Computed values

At the r²SCAN+U level, Fe9Ti3O16 in C2, #5 shows a largest atom-resolved magnetic moment of 3.93 μ_B, a volume magnetization μ0M of 1.06 T and an energy of the lowest non-ferromagnetic order relative to the ferromagnetic state of -61 meV per magnetic atom.